Calculated properties

formula & symmetry & system & functional & remark & result \\
\hline
amorphous In-Ga-Zn oxide (In:Ga:Zn = 2:3:1) & - & O atom (bonded to 2 In and 1 Ga; 2.97 Å from the defect) at an O vacancy holding two H (charge 0; as two H on metals; the missing O was bonded to 2 In and 2 Ga; nearest metals Ga at 2.2 Å, In at 2.3 Å, In at 2.4 Å, Ga at 2.5 Å and In at 3.4 Å) & DFT-r2SCAN & not checked against measurements; a learned potential made the glass; with the core hole its sign may differ & initial-state O 1s core-level shift (CLS) from the mean O binding energy in the defect-free film -0.51 eV; initial-state O 1s core-level binding energy shift relative to the same atom in the defect-free structure -0.13 eV \\
clean Si(111)(2×2) with adatoms & - & band of the Si-H stretch of SiH bonded to three Si (one mode per cell) at the reacting site after the step AsH3(g) → AsH2* + H* (at an adatom and the nearest rest atom (bare Si and bare Si)), 1.5 nm² cell & rev-vdW-DF2 & the product may have lower forms & harmonic frequency 2073 cm-1 \\
aqueous-phase displacement of H₂O from the [Ru(H₂O)₆]²⁺ ion by I⁻ to form [RuI(H₂O)₅]⁺ & - & - & ωB97M-V/SMD//B3LYP-D4 with no outer waters & this method missed its lab check; the method's mean absolute error on like measurements is 9.3 log units & log₁₀ K_bind (25 °C) 6.5; Δ_rG° at 25 °C -37.3 kJ mol⁻¹ \\
monoclinic zirconia & #14 & silver-for-zirconium substitution, charge +2, spin 1/2, about C1 symmetry, nucleus: O with 1 Ag at 2.02 Å and 2 Zr at 2.18 to 2.26 Å, 2.63 Å from the atom with the most spin & DFT-HSE06 & a lower, rearranged state exists & ¹⁷O hyperfine coupling (A_xx + A_yy + A_zz)/3 -7.71 MHz; uniaxial hyperfine constant b of the oxygen-17 nucleus (A∥ = a + 2b) -8.08 MHz; ¹⁷O quadrupolar coupling constant C_Q -11.8 MHz; asymmetry parameter of the electric-field-gradient (EFG) tensor 0.35; integrated spin magnetization in the atom's Voronoi volume 0.048 electrons; spin-up minus spin-down s occupation in the atom's PAW sphere 0.001 electrons \\
cleavage of the SiH₂-Si backbond by NH₂O⁻ in water on an edge of the H-capped Si10 cage model of Si(100) & - & 3 further explicit waters, etchant at 1 mol/L, associative path & B3LYP-D4/C-PCM & this method missed its lab check & Gibbs free energy increase at 25 °C between the two points that define the ωB97M-V barrier 50.6 kJ mol⁻¹ \\
Li atom dissolved interstitially in amorphous HfAl₂O₅ & - & Fermi level at mid-gap & HSE06 on r2SCAN geometries & not checked against measurements; a learned potential made the glass & equilibrium charge state 1 e \\
beta-gallium oxide & - & sulfur-for-oxygen substitution next to a nitrogen-for-oxygen substitution, in its lowest form at each charge & DFT-r2SCAN & not checked against measurements & relaxation volume for q = +3, E_F at the VBM 14.1 Å^3; ΔV_rel (q = +3, E_F = E_C) 35.7 Å^3; slope of defect formation energy vs. (001) biaxial tensile strain, charge state +3, Fermi level at VBM -82 meV/%; formation energy strain slope, uniaxial tension ∥ [100], q = +3, E_F − E_VBM = 0 18 meV/% \\
H-free amorphous silicon oxycarbide with 9 at.% C (Si₄₂C₁₀O₆₄ model) & - & reaction Si-C + HCl → Si-Cl + H-C of one molecule with one Si-C bond, at one 1.88 Å bond picked for a low transition state, with the attacked Si bonded to 2 O and 2 C, and the leaving C to 4 Si at angles of 87°, 109° and 139° to the bond & r2SCAN+rVV10 & barely checked against measurements; the glass is a bond-switching model; probably about 0.2 eV too low, to judge by coupled cluster on molecules & transition-state energy relative to the gas-phase molecule and pristine glass 1.36 eV; activation energy E_a from the lowest-energy pre-reaction state at the bond 1.80 eV \\
magnesium oxide & #225 & vacant oxygen site next to a gallium-for-magnesium substitution, charge 0, spin 1/2, about C4v symmetry, nucleus: Mg with 5 O at 2.06 to 2.11 Å, 2.86 Å from the atom with the most spin, mean of 4 alike & DD-PBE0 on HSE06 geometries & - & ²⁵Mg quadrupolar coupling constant C_Q 3.90 MHz; integrated spin magnetization in the atom's Voronoi volume 0.052 electrons \\
a-InGaZnO (In:Ga:Zn = 2:1:3) & - & O atom (bonded to 3 Zn; 3.60 Å from the defect) at an O vacancy (charge +2; the missing O was bonded to 2 In and 1 Zn; nearest metals Zn at 2.3 Å, In at 2.3 Å, In at 2.8 Å, In at 3.1 Å and In at 3.2 Å) & DFT-r2SCAN & not checked against measurements; a learned potential made the glass; without the cell's charged background, about 0.2 eV higher per unit of positive charge; with the core hole its sign may differ & initial-state O 1s core-level shift (CLS) from the mean O binding energy in the defect-free film -0.53 eV; initial-state O 1s core-level binding energy shift relative to the same atom in the defect-free structure 0.05 eV \\
the first intermediate in the aqueous cleavage of the Si-O bond of Si(OH)F2-OSi(OH)3 (a cluster model of SiO2) by H2F3⁻ & - & 3 further explicit waters, etchant at 1 mol/L, associative path; at this point: adduct & B3LYP-D4/C-PCM & - & Si-O bond distance (bond to the leaving group) 1.652 Å \\
amorphous indium gallium oxide with an atomic In:Ga ratio of 1:2 & - & Ga atom (bonded to 4 O; 3.73 Å from the defect) at an O vacancy holding one H (charge +1; as H on metal; the missing O was bonded to 1 In and 2 Ga; nearest metals Ga at 1.8 Å, Ga at 1.9 Å, In at 2.1 Å, Ga at 3.0 Å and Ga at 3.3 Å) & DFT-r2SCAN & not checked against measurements; a learned potential made the glass; without the cell's charged background, about 0.2 eV higher per unit of positive charge; with the core hole its sign may differ & initial-state Ga 1s core-level shift (CLS) from the mean Ga binding energy in the defect-free film 0.42 eV; initial-state Ga 1s core-level binding energy shift relative to the same atom in the defect-free structure 0.24 eV \\
amorphous SiO2 with 4.1 OH per nm² & - & band of the bend of OH bonded to Si (the 2nd highest in wavenumber of 3 such; one mode per cell) at the reacting site before the step O-H* + SiMe3(OMe) → O-SiMe2(OMe)* + CH4, 1.5 nm² cell & r2SCAN+rVV10 & one small patch, and a learned potential made the glass & weight of the assigned motion in the band 77 % \\
cubic BN (F-43m) with Ge/(Ge+N) = 3.12% (2.7×10²¹ cm⁻³) & - & periodic array of neutral dopants, at the undoped r2SCAN lattice, site symmetry 3m, no spin-orbit coupling & LAK on r2SCAN geometries & not checked against measurements; another form is close in energy, and other methods may prefer it & minority-spin energy shift of the lowest split CBM component (doped minus undoped) -0.089 eV; spectral wt. (lowest CB-edge sublevel, minority spin) 31 %; doping-induced energy shift of the second-lowest CBM sublevel, minority spin 0.082 eV; spectral weight of the 2nd-lowest sublevel of the split CB edge for minority spin 65 % \\
gaseous Mo(SiH3O)2(acac)2 & - & acac: acetylacetonate & ωB97M-V//ωB97X-D3(BJ) & - & GS spin multiplicity 3 \\
indium at the Σ5 (310)[001] symmetric tilt grain boundary in fcc rhodium & - & substituting on the most compressed Rh site, one solute atom per 0.91 nm² & DFT-r2SCAN & this method missed its lab check & energy change on moving the solute from a substitutional site in bulk Rh to the segregation site -0.08 eV \\
4-layer GaSe stack in AbbA BccB CbbC AccA stacking order & - & sites lettered from the bottom, anions in capitals & optB86b-vdW & not checked against measurements; sensitive to the choice of valence shells & interlayer binding energy E_b per interface 18.68 meV Å⁻² \\
amorphous gallium zinc oxide with an atomic Ga:Zn ratio of 1:2 & - & Ga atom (bonded to 4 O; 3.84 Å from the defect) at an O vacancy (charge +2; the missing O was bonded to 1 Ga and 3 Zn; nearest metals Zn at 2.3 Å, Zn at 2.8 Å, Zn at 3.3 Å, Zn at 3.3 Å and Zn at 3.6 Å) & LAK on r2SCAN geometries & such values missed their lab check; a learned potential made the glass; includes a lasting rearrangement of the glass & gallium-71 quadrupolar coupling C_Q 12.6 MHz \\
CH₃CH₂OH* dissociation to CH₂CH₂OH* and H* on the Ir(111) surface at a Cp precoverage of 1.9 nm⁻² & - & 1.61 nm² cell & RPBE//rev-vdW-DF2 & the layer has a lower arrangement that the search missed; the reactant is unbound in this method, so this means little & forward activation barrier from the adsorbed reactant 1.09 eV \\
aqueous Si(OH)₃-OSiH₃ + H₃PO₄ reaction (Si–O cleavage, SiO₂ cluster model) & - & 4 further explicit waters, etchant at 1 mol/L, associative path & B3LYP-D4/C-PCM & this method missed its lab check & Gibbs free energy increase at 25 °C between the two points that define the ωB97M-V barrier 64.2 kJ mol⁻¹ \\
Zn₄SeS₃ & #215 & argon in an interstitial position, an ordered alloy, with the pure elements as reservoirs & DFT-HSE06 & a lower state may be missing; not checked against measurements & formation energy for E_F in the middle of the band gap 4.76 eV; defect charge state q (E_F at midgap) 0.00 e; formation energy in the +2 charge state with the Fermi level at the valence band maximum 2.72 eV; formation energy in the 0 charge state with the Fermi level at the valence band maximum 4.76 eV \\
rhodium aluminide & #221 & phosphorus diffusing interstitially, under 1 bar each of PH3 and H2, as if the solution stayed dilute and no compound formed & RPBE + harmonic transition-state theory on rescaled r2SCAN geometries and vibrations & not checked against measurements; the small cell strains the interstitial, raising its energy; the small cell strains the saddle, raising its energy & log₁₀ of the permeability Φ (atoms m⁻¹ s⁻¹) at 100 °C -54.3; log₁₀ of the permeability Φ (atoms m⁻¹ s⁻¹) at 400 °C -19.8; log₁₀ of the permeability Φ (atoms m⁻¹ s⁻¹) at 800 °C -3.6 \\
the product complex of the gas-phase protolysis TaCp(CO)4 + HCl → TaCl(CO)4 + CpH & - & singlet & PW6B95-D3(BJ)//ωB97X-D3(BJ) & not checked against measurements & 298 K enthalpy referenced to the isolated reactants 13.8 kJ mol⁻¹ \\
hydroxylated (111) surface of bixbyite-type In₂O₃ with a bridging OH coverage of 3.4 nm⁻² & - & surface In atom (bonded to 5 O, and to F of the adsorbate; 1.4 Å below the adsorbate-free surface's top heavy atom; one of 2 alike) beside the adsorbed product of the step O-H* + WF6 → O-WF5* + HF, coverage 0.56 per nm² & r2SCAN on r2SCAN+rVV10 geometries & the product may have lower forms & Bader charge on In in the ground state 1.95 e; Bader charge of In with the core hole (hole charge included) 2.39 e; peak-to-peak variation of the initial-state indium 3d5/2 shift among like atoms 0.12 eV \\
hafnium oxide & #29 & strontium-for-hafnium substitution next to a strontium-for-hafnium substitution, charge -1, spin 1/2, about C1 symmetry, nucleus: Hf with 7 O at 2.04 to 2.22 Å, 2.1 Å from the atom with the most spin & DD-PBE0 on HSE06 geometries & the electron may be partly the host's own; the isotropic part lacks core polarization & ¹⁷⁷Hf isotropic hyperfine parameter a_iso -23.5 MHz; dipolar ¹⁷⁷Hf hyperfine coupling constant T (A∥ = a_iso + 2T) 1.05 MHz \\
CH₂OH(ads) → CHOH(ads) + H(ads) on Al/Cu-terminated θ-CuAl₂(101) & - & - & r2SCAN+rVV10//rev-vdW-DF2 & the same calculation in rev-vdW-DF2 missed its lab check & forward activation barrier from the adsorbed reactant 1.29 eV \\
cubic Y2O3 & Ia-3 & Al on Y's site next to N on O's site, charge +2, C1 symmetry, atom: the defect's N, with 1 O, 1 Al and 1 Y as neighbours & DFT-r2SCAN & - & highest local vibrational mode (LVM) frequency with only this atom allowed to move 716 cm-1; second-highest vibrational wavenumber from the single-atom partial Hessian (all other atoms frozen) 600 cm-1; single-atom vibrational frequency in the softest direction with all other atoms frozen 295 cm-1 \\
orthorhombic Hf0.5Zr0.5O2(100) on amorphous Al2O3 & - & Al atom (bonded to 5 O at 1.79 to 1.86 Å; 2.4 Å from the defect's centre; 0.8 Å into the amorphous Al2O3 from the interface) at an O vacancy (charge +2; at the interface) in a stack & r2SCAN ΔSCF on HSE06 geometries & atoms' shifts narrowly missed their lab check; one small model of the interface; the alloy is an ordered stand-in; the frozen core made Al's shifts 12% off in test molecules & Al 2p binding energy shift with respect to the same atom without the defect 0.60 eV \\
surface reaction Al(CH₃)₂Cl* → Al(CH₃)Cl* + CH₃* on η2 CuAl(001) (Al/Cu termination, b < c < a setting) & - & - & rev-vdW-DF2 & - & Al-C bond length in the transition state (breaking bond) 2.60 Å; magnitude of the TS imaginary frequency with the slab atoms held fixed 109 cm-1; net adsorbate charge at the transition state from Bader analysis -0.64 e; ΔE_ZPE‡ for the forward reaction -0.02 eV \\
pristine Ru(0001) & - & C atom (in CO; bonded to O, and to 3 Ru of the surface) of reacted tricarbonyl(1,3-cyclohexadiene)ruthenium (split into C8H8O2Ru (on Ru) and CO (on Ru)), coverage 0.99 per nm² & r2SCAN ΔSCF on r2SCAN+rVV10 geometries & not checked against measurements; other products may be lower & initial-state part of the C 1s shift (relative to C bonded to O and Ru in gaseous Ru(chd)(CO)3, after adding the adsorbate-free surface's work function) 0.04 eV \\
boron nitride & #216 & magnesium-for-boron substitution, net spin 1 μB at charge 0 and 0 μB at charge -1 & DFT-r2SCAN & depends on the cell's size & total mass-weighted distortion ΔQ (0/-1) 0.24 amu^½ Å; largest shift in atomic position between the relaxed 0 and -1 charge states 0.03 Å \\
3C-gallium phosphide & - & oxygen-for-phosphorus substitution next to a magnesium-for-gallium substitution, charge 0, C3v symmetry, local vibrational mode: the highest of 2, shared by the defect's Mg and O & PBEsol at r2SCAN's lattice & the cell may be too small; may lie within the host's longitudinal optical band & harmonic mode frequency ω (64-site supercell, Brillouin zone sampled at one point) 406 cm-1 \\